{"formula": "LaSbO3", "sg": "R3m", "xc": "r2SCAN meta-GGA", "modulus of rigidity [GPa]": 14.2, "elastic modulus (E) [GPa]": 38.9, "Poisson ratio": 0.37, "ρ_calc [g cm⁻³]": 4.95, "hydrostatic bulk modulus [GPa]": 31.9, "universal anisotropy index (5G_V/GR + KV/KR − 6)": 2.5}